First-principles data

[r2SCAN meta-GGA] Li2TiF6 (001) surface (space group P42/mnm), outermost layer LiF2, subsurface TiF2: directionally averaged tensile surface stress = 0.0 N/m
[r2SCAN meta-GGA] Cu2ZrIn (110) surface (space group Fm-3m), outermost layer Cu2ZrIn, subsurface Cu2ZrIn: directionally averaged tensile surface stress = 2.3 N/m